DFT results

PET-OMat-S (machine-learned potential) run on GaIn2S3 [Immm, no. 71], biaxially strained by -0.75% in the (001) plane finished: volume = 21.8 Å³/atom
PBE+U run on AgO6V3 [P2, no. 3] finished: lattice parameter along the a axis = 5.133 Å, unit-cell edge length b = 9.179 Å, unit cell dimension c = 6.518 Å, β (conventional cell) = 105.2 deg
PBE run on O6Pb2SnTi [P4/mmm, no. 123] finished: conduction-band effective mass = 0.30 m_e
PBEsol run on C2SnTi3 [P63/mmc, no. 194], in the Ti3C2Ge lattice finished: near-Fermi-level density of states (DOS, window half-width ≈ 0.4 eV) = 0.292 states/eV per atom